Relaxed structures from a DFT study of these cases:
- a Ga dangling bond (backed by three N) with added OH near the interface of SiO2 on the polar faces of GaN
- a Ga dangling bond (backed by three N) near the interface of SiO2 on the polar faces of GaN

They can include metastable forms and reference structures, such as a clean host or a free molecule. Learned potentials proposed many of the starting structures, and made any amorphous part.

A periodic cell (Ga79H6N75O74Si33), relaxed in r2SCAN:
267
Lattice="11.4786 0 0 -0.4415 11.4701 0 0.483 -0.349 25.1699" pbc="T T T"
N 2.285 8.855 0.426
N 8.44 7.211 0.501
N 4.573 11.118 0.595
N 9.361 4.19 0.691
N 6.231 4.887 0.739
N 3.205 5.739 0.706
N 0.099 6.487 0.705
N 5.393 8.016 0.678
N 1.867 0.466 0.837
N 0.99 3.474 0.839
N 10.689 9.568 0.814
N 7.699 10.358 0.831
N 10.293 1.194 0.897
N 7.176 1.929 0.889
N 4.092 2.728 0.961
Ga 10.233 7.74 1.247
Ga 4.054 9.351 1.212
Ga 3.698 0.887 1.343
Ga 7.995 5.44 1.262
Ga 1.862 7.067 1.257
Ga 7.178 8.553 1.322
Ga 1.008 10.092 1.31
Ga 6.738 0.117 1.38
Ga 8.955 2.437 1.428
Ga 2.743 4.001 1.428
Ga 11.102 4.745 1.354
Ga 4.979 6.208 1.367
Ga 0.543 1.708 1.492
Ga 5.861 3.191 1.521
Ga 9.432 10.892 1.483
N 1.877 7.042 3.239
N 10.226 7.773 3.235
N 4.07 9.313 3.212
N 6.731 0.118 3.338
N 3.658 0.887 3.321
N 11.122 4.723 3.311
N 8.034 5.495 3.251
N 4.964 6.255 3.307
N 7.165 8.536 3.275
N 0.999 10.064 3.27
N 0.56 1.675 3.41
N 8.927 2.436 3.378
N 5.848 3.19 3.435
N 2.745 3.976 3.36
N 9.392 10.842 3.404
Ga 3.194 5.767 3.943
Ga 0.097 6.523 3.895
Ga 8.482 7.259 3.932
Ga 5.39 8.046 3.924
Ga 2.328 8.81 3.923
Ga 10.715 9.538 3.938
Ga 1.889 0.371 3.952
Ga 10.262 1.166 4.012
Ga 7.169 1.895 4.008
Ga 4.061 2.675 3.994
Ga 0.977 3.473 3.987
Ga 9.349 4.236 3.955
Ga 6.291 4.996 3.98
Ga 7.612 10.313 3.972
Ga 4.523 11.074 3.952
N 1.871 0.363 5.901
N 7.154 1.9 5.945
N 4.057 2.679 5.944
N 0.975 3.455 5.918
N 9.341 4.232 5.904
N 6.277 4.995 5.929
N 3.208 5.748 5.89
N 0.105 6.517 5.868
N 8.478 7.267 5.896
N 5.401 8.036 5.901
N 2.332 8.808 5.886
N 10.715 9.547 5.889
N 7.611 10.313 5.929
N 4.525 11.073 5.913
N 10.258 1.15 5.953
Ga 3.629 0.872 6.54
Ga 0.567 1.655 6.54
Ga 8.921 2.435 6.54
Ga 5.84 3.203 6.549
Ga 2.731 3.979 6.547
Ga 11.117 4.726 6.51
Ga 1.887 7.019 6.503
Ga 10.243 7.782 6.53
Ga 6.727 0.114 6.577
Ga 8.028 5.499 6.588
Ga 4.955 6.26 6.583
Ga 7.164 8.537 6.575
Ga 4.09 9.302 6.577
Ga 0.989 10.057 6.554
Ga 9.39 10.813 6.551
N 11.103 4.71 8.447
N 1.916 7.005 8.439
N 6.73 0.117 8.537
N 3.618 0.87 8.482
N 0.581 1.646 8.482
N 8.912 2.429 8.468
N 5.834 3.208 8.496
N 2.704 3.979 8.495
N 10.231 7.78 8.484
N 7.17 8.542 8.543
N 0.987 10.043 8.516
N 9.41 10.803 8.505
N 8.005 5.495 8.552
N 4.952 6.252 8.562
N 4.104 9.302 8.554
Ga 4.045 2.681 9.032
Ga 0.132 6.507 8.988
Ga 10.269 1.161 9.053
Ga 7.156 1.925 9.133
Ga 0.928 3.438 9.121
Ga 9.342 4.203 9.122
Ga 2.313 8.766 9.131
Ga 1.868 0.355 9.184
Ga 6.245 4.964 9.242
Ga 3.186 5.729 9.204
Ga 8.483 7.268 9.203
Ga 5.433 8.015 9.22
Ga 10.721 9.524 9.199
Ga 7.649 10.33 9.182
Ga 4.507 11.122 9.161
N 10.281 1.19 10.935
N 4.011 2.699 10.919
N 0.199 6.519 10.853
N 1.873 0.308 11.142
N 7.138 1.937 11.074
N 0.84 3.443 11.111
N 9.325 4.195 11.062
N 2.359 8.732 11.076
N 7.719 10.366 11.13
N 3.187 5.662 11.196
N 8.477 7.257 11.187
N 5.453 8.033 11.245
N 10.76 9.462 11.242
N 4.474 11.156 11.163
N 6.202 4.939 11.253
Ga 4.092 9.332 11.498
Ga 2.644 3.829 11.6
Ga 11.067 4.84 11.561
Ga 6.757 0.157 11.713
Ga 8.937 2.39 11.672
Ga 5.736 3.095 11.718
Ga 10.32 7.587 11.661
Ga 9.538 10.912 11.689
Ga 3.586 1.051 11.805
Ga 0.529 1.555 11.814
Ga 7.999 5.434 11.783
Ga 1.854 6.965 11.804
Ga 7.248 8.62 11.903
Ga 1.079 9.995 11.86
Ga 4.91 6.239 11.973
O 2.215 2.221 12.963
O 10.628 6.025 13.045
O 10.959 0.278 13.223
O 4.997 2.154 13.225
H 1.635 6.949 13.314
O 8.974 2.006 13.45
O 6.665 -0.105 13.47
O 8.185 5.298 13.578
O 1.54 9.816 13.609
O 7.378 8.967 13.698
O 4.823 6.36 13.8
H 2.377 2.288 13.92
Si 9.612 5.582 14.246
Si 9.841 0.927 14.272
Si 7.074 10.393 14.422
Si 5.025 2.505 14.814
O 8.499 11.142 14.795
O 6.088 3.727 14.935
O 3.226 8.133 14.879
Si 2.416 9.539 14.916
O 10.169 4.273 14.992
O 3.549 10.714 14.972
Si 3.947 6.704 15.111
O 3.515 3 15.241
O 2.789 5.535 15.256
O 9.641 6.85 15.26
O 10.62 1.693 15.474
O 1.015 3.518 15.714
O 6.1 10.293 15.732
O 5.421 1.273 15.77
Si 2.512 4.092 15.929
Si 10.915 3.217 15.953
Si 4.742 11.143 15.989
O 7.391 5.9 16.061
Si 6.821 4.372 16.219
O 1.541 9.572 16.266
Si 8.556 6.996 16.437
O 4.769 6.777 16.547
O 8.22 8.574 16.642
O 7.951 3.34 16.725
O 10.525 9.926 16.861
O 5.68 4.479 17.372
O 10.39 3.36 17.497
O 2.727 4.191 17.497
Si 0.522 9.621 17.493
Si 9.043 9.701 17.487
O 4.236 10.852 17.497
O 8.137 11.027 17.69
Si 5.298 5.977 17.885
O 9.155 6.526 17.867
Si 8.856 3.24 18.075
O 0.536 8.196 18.289
O 0.965 10.816 18.516
O 6.635 6.501 18.69
O 8.587 1.864 18.861
Si 2.789 4.915 18.929
Si 4.896 -0.148 19.031
Si 8.032 0.354 19.009
O 4.103 5.871 18.964
O 9.382 9.224 19.006
O 8.395 4.42 19.097
Si 8.169 6.029 19.06
O 6.441 0.3 19.153
O 1.485 5.836 19.179
O 4.015 1.193 19.288
Si 1.006 7.332 19.582
O 2.919 3.686 19.945
Si 1.223 -0.111 20.042
O 4.047 10.071 20.006
O 2.28 8.082 20.228
O 1.656 1.435 20.259
Si 3.137 2.129 20.287
Si 9.456 10.131 20.356
O 8.172 11.107 20.35
O 10.72 11.129 20.449
O 8.62 6.675 20.46
O 11.254 7.152 20.642
Si 2.887 9.405 20.94
O 1.705 10.506 21.052
Si 9.799 7.395 21.304
O 9.528 8.985 21.479
O 3.953 2.217 21.675
O 5.333 0.044 22.325
O 3.247 8.946 22.463
Si 4.82 1.482 22.805
O 9.674 6.77 22.821
O 5.724 8.959 23.397
O 4.912 4.472 23.494
O 11.052 4.588 23.529
O 2.317 5.039 23.547
O 1.123 7.643 23.485
O 6.038 2.237 23.574
O 9.763 2.229 23.605
O 8.354 4.421 23.619
O 6.967 6.564 23.641
O 1.104 1.187 23.716
O 7.771 -0.247 23.789
O 4.265 6.91 23.788
O 8.311 8.637 23.809
Si 2.283 8.702 23.768
Ga 5.584 10.698 23.771
O 9.896 10.655 23.815
O 3.682 1.035 23.942
Ga 0.752 5.897 23.916
Si 8.523 7.052 23.929
O 1.625 10.197 23.861
Si 9.779 3.769 24.036
Ga 6.595 4.007 23.961
Ga 10.839 0.895 24.095
Si 3.766 5.381 24.079
Si 5.726 7.557 24.076
Si 2.294 0.277 24.247
Si 8.429 10.17 24.23
H 7.625 1.549 25.033
H 1.483 3.072 24.985
H 11.118 9.339 24.967
H 4.658 2.404 25.116

A periodic cell (Ga79H6N75O74Si33, charge +2), relaxed in HSE06:
267
Lattice="11.4786 0 0 -0.4415 11.4701 0 0.483 -0.349 25.1699" pbc="T T T"
N 2.309 8.855 0.447
N 8.459 7.211 0.518
N 4.598 11.119 0.613
N 9.386 4.193 0.716
N 3.228 5.739 0.729
N 0.122 6.486 0.731
N 5.413 8.019 0.696
N 6.25 4.888 0.754
N 10.712 9.567 0.831
N 1.89 0.464 0.866
N 10.319 1.194 0.923
N 7.197 1.931 0.906
N 1.014 3.475 0.873
N 7.722 10.359 0.862
N 4.111 2.731 0.984
Ga 10.253 7.742 1.246
Ga 4.076 9.355 1.213
Ga 3.724 0.887 1.339
Ga 8.014 5.441 1.257
Ga 1.886 7.072 1.255
Ga 7.2 8.554 1.322
Ga 1.031 10.09 1.31
Ga 6.759 0.119 1.382
Ga 8.977 2.437 1.427
Ga 2.766 4.004 1.444
Ga 11.126 4.746 1.365
Ga 5.003 6.211 1.366
Ga 0.567 1.709 1.505
Ga 5.885 3.193 1.523
Ga 9.458 10.892 1.488
N 1.901 7.054 3.25
N 10.249 7.782 3.246
N 4.093 9.32 3.226
N 3.684 0.89 3.333
N 11.15 4.727 3.343
N 8.058 5.503 3.258
N 4.991 6.262 3.315
N 7.192 8.538 3.284
N 1.022 10.068 3.282
N 6.754 0.123 3.352
N 0.586 1.683 3.443
N 8.95 2.44 3.388
N 5.875 3.195 3.444
N 2.768 3.982 3.395
N 9.419 10.844 3.42
Ga 1.921 0.369 3.938
Ga 9.364 4.242 3.94
Ga 3.222 5.788 3.926
Ga 0.123 6.539 3.877
Ga 8.508 7.265 3.928
Ga 5.417 8.056 3.91
Ga 2.352 8.82 3.921
Ga 10.743 9.543 3.938
Ga 4.549 11.078 3.948
Ga 10.278 1.168 3.999
Ga 7.194 1.9 3.999
Ga 4.096 2.672 3.978
Ga 1.001 3.478 3.997
Ga 6.318 5.003 3.968
Ga 7.637 10.316 3.958
N 1.908 0.362 5.905
N 7.184 1.91 5.948
N 4.098 2.677 5.946
N 9.356 4.24 5.904
N 6.305 5.002 5.929
N 3.238 5.782 5.888
N 0.13 6.541 5.865
N 8.51 7.274 5.905
N 5.43 8.052 5.896
N 2.354 8.825 5.899
N 10.75 9.557 5.905
N 7.636 10.319 5.926
N 4.549 11.084 5.926
N 10.275 1.154 5.96
N 1.004 3.462 5.99
Ga 11.109 4.776 6.448
Ga 3.657 0.877 6.536
Ga 0.583 1.61 6.484
Ga 8.943 2.448 6.528
Ga 5.878 3.212 6.534
Ga 2.817 4.008 6.467
Ga 1.904 7.043 6.49
Ga 10.269 7.796 6.53
Ga 9.409 10.81 6.532
Ga 6.758 0.123 6.553
Ga 8.05 5.511 6.582
Ga 4.998 6.281 6.553
Ga 7.191 8.545 6.554
Ga 4.117 9.307 6.562
Ga 1.019 10.07 6.564
N 11.122 4.736 8.437
N 1.92 7.04 8.436
N 6.763 0.131 8.522
N 3.639 0.886 8.504
N 0.607 1.638 8.496
N 8.936 2.448 8.469
N 5.857 3.219 8.497
N 2.777 4.017 8.474
N 4.997 6.269 8.535
N 10.27 7.786 8.499
N 7.2 8.548 8.528
N 9.436 10.806 8.495
Ga 0.993 3.46 8.614
N 8.04 5.497 8.561
N 4.127 9.305 8.554
N 1.018 10.093 8.557
Ga 10.267 1.16 9.017
Ga 4.085 2.688 9.015
Ga 0.158 6.518 9.017
Ga 7.174 1.934 9.115
Ga 9.373 4.21 9.131
Ga 3.228 5.807 9.134
Ga 2.333 8.796 9.133
Ga 7.67 10.33 9.146
Ga 4.55 11.118 9.117
Ga 1.913 0.387 9.24
Ga 6.272 4.976 9.225
Ga 8.51 7.279 9.188
Ga 5.47 8.026 9.196
Ga 10.748 9.538 9.192
N 10.25 1.17 10.897
N 3.98 2.717 10.927
N 0.217 6.466 10.891
N 7.125 1.947 11.069
N 9.383 4.19 11.077
N 3.217 5.758 11.107
N 2.369 8.771 11.09
N 7.725 10.354 11.098
N 4.524 11.14 11.112
N 6.209 4.939 11.249
N 8.499 7.264 11.168
N 5.476 8.036 11.226
N 10.789 9.472 11.241
N 1.923 0.394 11.305
Ga 2.764 3.999 11.497
Ga 4.122 9.327 11.471
Ga 6.797 0.146 11.687
Ga 8.924 2.396 11.657
Ga 5.742 3.106 11.733
Ga 11.042 4.877 11.748
Ga 10.333 7.6 11.666
Ga 9.508 10.87 11.652
Ga 3.739 1.011 11.771
Ga 8.016 5.448 11.76
Ga 1.87 7.003 11.802
Ga 0.383 1.423 11.866
Ga 7.263 8.615 11.888
Ga 1.095 10.002 11.921
N 0.846 3.364 11.969
Ga 4.949 6.272 11.975
O 1.787 3.451 13.111
O 10.579 6.14 13.094
O 10.935 0.283 13.203
O 4.832 2.106 13.197
H 1.683 6.874 13.314
O 6.655 -0.098 13.436
O 8.963 1.999 13.419
O 8.159 5.338 13.552
O 7.373 8.987 13.668
O 1.468 9.757 13.662
O 4.764 6.339 13.784
H 1.323 3.562 14.007
Si 9.808 0.932 14.267
Si 9.552 5.639 14.274
Si 7.047 10.399 14.405
Si 4.946 2.458 14.816
O 8.477 11.147 14.766
O 6.07 3.638 14.874
O 10.142 4.289 14.919
O 3.184 8.099 14.885
Si 2.371 9.498 14.96
O 3.51 10.663 14.98
Si 3.937 6.696 15.132
O 3.492 2.996 15.293
O 2.803 5.522 15.339
O 9.586 6.86 15.316
O 10.619 1.719 15.423
O 0.983 3.571 15.548
O 5.371 1.223 15.735
O 6.069 10.279 15.696
Si 10.873 3.246 15.907
Si 2.501 4.075 15.974
O 7.358 5.846 16.038
Si 4.703 11.101 15.996
Si 6.773 4.32 16.177
O 1.508 9.536 16.304
O 4.793 6.791 16.534
Si 8.482 6.964 16.483
O 7.913 3.317 16.709
O 8.147 8.534 16.694
O 10.481 9.85 16.857
O 5.593 4.439 17.282
O 10.362 3.383 17.44
O 2.507 4.101 17.547
Si 0.471 9.574 17.521
Si 9.008 9.655 17.512
O 4.229 10.827 17.506
O 8.109 10.985 17.686
Si 5.257 5.928 17.858
O 9.09 6.475 17.89
Si 8.832 3.216 18.053
O 0.513 8.15 18.306
O 0.884 10.784 18.53
O 6.584 6.399 18.698
O 8.602 1.825 18.808
O 4.025 5.808 18.882
Si 4.889 -0.172 19.044
Si 8.018 0.33 18.998
Si 2.711 4.862 18.957
O 9.372 9.21 19.027
O 6.429 0.29 19.145
O 8.372 4.362 19.103
Si 8.123 5.966 19.09
O 4.002 1.159 19.307
O 1.434 5.797 19.251
Si 0.976 7.307 19.615
O 2.914 3.648 19.969
O 4.043 10.042 20.01
Si 1.192 -0.144 20.062
O 2.263 8.052 20.238
O 1.641 1.398 20.27
Si 3.121 2.088 20.309
O 8.158 11.106 20.344
Si 9.427 10.116 20.378
O 8.583 6.625 20.474
O 10.702 11.092 20.508
O 11.215 7.161 20.663
Si 2.878 9.376 20.938
O 1.698 10.472 21.044
Si 9.753 7.377 21.31
O 9.447 8.959 21.489
O 3.932 2.186 21.698
O 5.358 0.055 22.343
O 3.246 8.928 22.462
Si 4.827 1.481 22.821
O 9.653 6.762 22.829
O 5.725 8.959 23.418
O 4.939 4.501 23.502
O 1.141 7.64 23.528
O 9.786 2.232 23.644
O 6.031 2.252 23.594
O 11.066 4.597 23.557
O 2.338 5.032 23.581
O 8.373 4.424 23.658
O 6.971 6.562 23.665
O 7.793 -0.247 23.832
O 1.129 1.183 23.758
O 4.268 6.922 23.824
Si 2.307 8.694 23.78
Ga 5.61 10.7 23.773
Ga 0.777 5.893 23.929
Si 8.524 7.048 23.947
O 8.308 8.634 23.855
O 1.661 10.193 23.891
O 9.914 10.647 23.858
O 3.71 1.022 23.977
Ga 6.611 4.011 23.962
Ga 10.862 0.89 24.106
Si 9.8 3.772 24.056
Si 3.786 5.387 24.095
Si 5.737 7.56 24.092
Si 2.32 0.271 24.272
Si 8.446 10.165 24.261
H 1.509 3.07 25.02
H 11.139 9.343 24.987
H 7.648 1.547 25.051
H 4.677 2.407 25.139

A periodic cell (Ga79H6N75O74Si33, charge +1, net moment 1 μB), relaxed in HSE06:
267
Lattice="11.4786 0 0 -0.4415 11.4701 0 0.483 -0.349 25.1699" pbc="T T T"
N 2.308 8.865 0.445
N 8.46 7.223 0.514
N 4.598 11.131 0.616
N 9.384 4.201 0.708
N 3.228 5.748 0.722
N 0.122 6.497 0.727
N 5.414 8.029 0.697
N 6.25 4.895 0.751
N 10.713 9.581 0.831
N 1.893 0.474 0.857
N 10.316 1.205 0.914
N 7.199 1.94 0.907
N 1.013 3.484 0.859
N 7.721 10.37 0.857
N 4.115 2.736 0.975
Ga 4.076 9.366 1.22
Ga 8.014 5.45 1.262
Ga 1.886 7.079 1.261
Ga 10.256 7.754 1.251
Ga 7.2 8.565 1.328
Ga 1.032 10.103 1.317
Ga 6.761 0.13 1.393
Ga 3.723 0.897 1.353
Ga 8.978 2.448 1.435
Ga 2.768 4.01 1.436
Ga 11.125 4.755 1.364
Ga 5.002 6.219 1.37
Ga 0.566 1.718 1.499
Ga 5.884 3.202 1.529
Ga 9.457 10.905 1.494
N 1.904 7.062 3.247
N 10.251 7.794 3.245
N 4.095 9.331 3.226
N 3.684 0.901 3.336
N 11.147 4.738 3.327
N 8.058 5.51 3.257
N 4.992 6.271 3.314
N 7.192 8.552 3.285
N 1.024 10.08 3.284
N 6.757 0.134 3.358
N 0.587 1.69 3.424
N 8.954 2.449 3.389
N 5.875 3.203 3.446
N 2.772 3.99 3.374
N 9.42 10.86 3.42
Ga 3.221 5.788 3.934
Ga 0.124 6.544 3.884
Ga 8.508 7.274 3.928
Ga 5.418 8.062 3.919
Ga 2.353 8.828 3.926
Ga 10.743 9.558 3.944
Ga 1.917 0.386 3.954
Ga 10.289 1.183 4.015
Ga 7.198 1.913 4.013
Ga 4.091 2.688 3.993
Ga 1.003 3.487 3.988
Ga 9.37 4.25 3.951
Ga 6.317 5.011 3.977
Ga 7.642 10.329 3.973
Ga 4.549 11.09 3.958
N 1.904 0.383 5.912
N 4.092 2.692 5.949
N 1.003 3.475 5.931
N 9.36 4.246 5.907
N 6.303 5.01 5.933
N 3.237 5.777 5.885
N 0.132 6.547 5.861
N 8.506 7.284 5.897
N 5.432 8.056 5.9
N 2.357 8.833 5.896
N 10.747 9.575 5.905
N 7.647 10.333 5.938
N 4.554 11.095 5.928
N 10.291 1.173 5.965
N 7.189 1.923 5.958
Ga 3.656 0.892 6.545
Ga 0.599 1.668 6.533
Ga 8.956 2.452 6.548
Ga 5.87 3.22 6.548
Ga 2.776 4.005 6.512
Ga 11.134 4.76 6.471
Ga 1.912 7.042 6.49
Ga 10.268 7.807 6.517
Ga 6.762 0.135 6.564
Ga 8.053 5.518 6.579
Ga 4.987 6.28 6.565
Ga 7.194 8.556 6.56
Ga 4.119 9.316 6.565
Ga 1.022 10.085 6.562
Ga 9.423 10.841 6.556
N 11.111 4.758 8.41
N 1.938 7.032 8.432
N 6.771 0.141 8.528
N 3.647 0.891 8.506
N 0.628 1.669 8.498
N 8.956 2.441 8.494
N 5.859 3.221 8.51
N 2.757 4.013 8.463
N 4.987 6.271 8.548
N 10.255 7.814 8.476
N 7.203 8.564 8.534
N 4.136 9.313 8.55
N 1.026 10.087 8.544
N 9.45 10.845 8.526
N 8.029 5.513 8.553
Ga 4.066 2.707 9.028
Ga 0.965 3.492 8.977
Ga 0.151 6.543 8.967
Ga 10.327 1.194 9.084
Ga 7.187 1.943 9.13
Ga 9.369 4.227 9.107
Ga 2.344 8.787 9.12
Ga 4.555 11.129 9.118
Ga 1.909 0.39 9.23
Ga 6.268 4.982 9.23
Ga 3.22 5.766 9.171
Ga 8.511 7.289 9.184
Ga 5.471 8.027 9.195
Ga 10.754 9.551 9.184
Ga 7.681 10.349 9.155
N 0.204 6.593 10.839
N 3.989 2.714 10.943
N 0.913 3.819 10.903
N 10.378 1.232 10.992
N 7.16 1.952 11.084
N 9.336 4.213 11.058
N 2.407 8.739 11.073
N 7.75 10.377 11.11
N 4.55 11.14 11.108
N 3.229 5.706 11.164
N 8.499 7.275 11.173
N 5.491 8.035 11.224
N 10.795 9.498 11.227
N 1.962 0.315 11.261
N 6.209 4.943 11.251
Ga 4.145 9.329 11.457
Ga 2.674 3.908 11.571
Ga 11.011 4.956 11.564
Ga 6.808 0.161 11.701
Ga 8.966 2.415 11.681
Ga 5.744 3.104 11.717
Ga 10.322 7.65 11.654
Ga 9.53 10.897 11.663
Ga 3.739 1.002 11.76
Ga 8.001 5.455 11.766
Ga 1.883 6.978 11.785
Ga 7.265 8.626 11.883
Ga 1.128 9.948 11.877
Ga 4.935 6.26 11.972
Ga 0.511 1.288 12.08
O 1.62 2.559 12.949
O 10.616 6.081 13.052
O 4.876 2.073 13.189
O 10.902 0.17 13.281
H 1.645 6.897 13.294
O 6.637 -0.139 13.443
O 8.961 1.947 13.434
O 8.195 5.283 13.55
O 1.456 9.734 13.64
O 7.374 8.962 13.673
O 4.785 6.349 13.79
H 1.444 2.751 13.888
Si 9.603 5.582 14.243
Si 9.777 0.88 14.307
Si 7.022 10.362 14.416
Si 4.954 2.433 14.796
O 8.426 11.123 14.828
O 6.071 3.619 14.877
O 10.176 4.25 14.937
O 3.162 8.075 14.894
Si 2.352 9.475 14.939
O 3.484 10.647 14.97
Si 3.911 6.663 15.112
O 3.493 2.976 15.239
O 2.765 5.485 15.246
O 9.607 6.814 15.283
O 10.591 1.667 15.459
O 0.995 3.449 15.621
O 5.36 1.199 15.735
O 6.029 10.23 15.698
Si 10.885 3.195 15.926
Si 2.485 4.045 15.919
O 7.351 5.834 16.023
Si 4.677 11.078 15.985
Si 6.778 4.304 16.169
O 1.486 9.523 16.284
Si 8.498 6.932 16.444
O 4.741 6.732 16.535
O 7.921 3.301 16.697
O 8.162 8.506 16.656
O 10.47 9.852 16.856
O 5.618 4.415 17.297
O 10.358 3.345 17.458
O 2.596 4.141 17.491
Si 0.463 9.57 17.507
Si 8.993 9.634 17.491
O 4.199 10.806 17.497
O 8.081 10.954 17.679
Si 5.257 5.902 17.858
O 9.097 6.45 17.862
Si 8.825 3.193 18.048
O 0.504 8.151 18.305
O 0.888 10.78 18.513
O 6.59 6.399 18.678
O 8.573 1.803 18.803
Si 2.726 4.856 18.925
O 4.055 5.786 18.921
Si 4.865 -0.19 19.031
Si 7.995 0.306 18.988
O 9.346 9.183 19.009
O 6.407 0.267 19.136
O 8.363 4.346 19.092
Si 8.126 5.953 19.064
O 1.441 5.789 19.202
O 3.982 1.145 19.288
Si 0.976 7.29 19.597
O 2.873 3.625 19.93
Si 1.179 -0.163 20.047
O 4.02 10.033 20.006
O 2.264 8.025 20.23
O 1.633 1.373 20.279
Si 3.108 2.077 20.292
O 8.137 11.078 20.332
Si 9.412 10.094 20.354
O 8.59 6.61 20.451
O 10.681 11.081 20.466
O 11.218 7.13 20.65
Si 2.861 9.355 20.932
O 1.664 10.433 21.031
Si 9.755 7.359 21.295
O 9.458 8.943 21.469
O 3.939 2.191 21.668
O 5.35 0.057 22.345
O 3.239 8.919 22.454
Si 4.824 1.491 22.807
O 9.644 6.76 22.818
O 5.723 8.973 23.424
O 4.937 4.51 23.497
O 1.134 7.654 23.528
O 9.793 2.245 23.627
O 6.031 2.262 23.572
O 8.369 4.427 23.649
O 11.062 4.611 23.551
O 2.34 5.051 23.57
O 1.125 1.186 23.748
O 6.972 6.577 23.663
O 7.792 -0.236 23.825
O 4.272 6.933 23.821
O 8.315 8.647 23.842
Si 2.305 8.702 23.782
Ga 5.607 10.715 23.783
O 9.91 10.659 23.845
Ga 0.776 5.904 23.933
Si 8.525 7.061 23.944
O 1.673 10.207 23.878
O 3.701 1.049 23.959
Ga 6.608 4.018 23.964
Ga 10.858 0.901 24.105
Si 9.798 3.782 24.052
Si 3.787 5.399 24.093
Si 5.737 7.573 24.097
Si 2.321 0.284 24.267
Si 8.446 10.177 24.258
H 1.506 3.08 25.007
H 11.14 9.355 24.986
H 7.651 1.554 25.053
H 4.682 2.403 25.131
